Simulation summary

compound	symmetry	theory	result
RbSO3F	Pnma	DFT (r2SCAN)	theoretical direct band gap 6.18 eV
Nb2FePtSn2	I-42d	DFT (r2SCAN)	theoretical lowest direct energy gap with spin–orbit effects 0.80 eV